{"compound": "reaction Mo((CH3)3CN)2(N(CH3)2)2(NH2)* + H* → Mo((CH3)3CN)2(N(CH3)2)(NH2)* + HN(CH3)2* on Mo/N-terminated β-Mo2N(001)", "method": "rev-vdW-DF2", "length of the breaking Mo-N bond in the transition state [Å]": 3.53, "N-H separation at the saddle point for the nascent bond [Å]": 1.45, "ν_imag of the transition state (magnitude, slab frozen) [cm⁻¹]": 1247, "Q_ads^TS (Bader, net) [e]": -1.51, "ΔZPE‡ (forward) [eV]": -0.01}